{"formula": "methylated amorphous SiO2 (a model of SiOCH), with 2.8 Si-CH3 and 1.4 OH per nm²", "case": "(diethylamino)trimethylsilane adsorbed, 1.45 nm² cell", "xc": "optB88-vdW//r2SCAN+rVV10", "remark": "not checked against measurements; one patch of a glass that a learned potential made; the slab may have a lower form", "energy of molecular adsorption, with negative values meaning bound [eV]": -1.06}
{"formula": "amorphous Si₃N₄, surface groups: 4.3 NH₂/nm² + 4.3 NH/nm²", "case": "tetrakis(dimethylamido)titanium adsorbed on a full inhibitor layer of acetic acid (bound by AcOH + NH2* → C2H3O2* + NH3; 4.3 per nm²), surface cell area 1.16 nm²", "xc": "rev-vdW-DF2//r2SCAN+rVV10", "remark": "not checked against measurements; one patch of a glass that a learned potential made; the slab has a lower form", "energy of molecular adsorption, with negative values meaning bound [eV]": -0.73}
{"formula": "bare Ru(0001)", "case": "tetrakis(dimethylamido)hafnium adsorbed on a full inhibitor layer of methoxytrimethylsilane (bound by SiMe3(OMe) → SiC4H11O* + ½ H2; 2.5 per nm²), less one molecule per cell,, 1.57 nm² cell", "xc": "rev-vdW-DF2//r2SCAN+rVV10", "remark": "not checked against measurements", "energy of molecular adsorption, with negative values meaning bound [eV]": -0.93}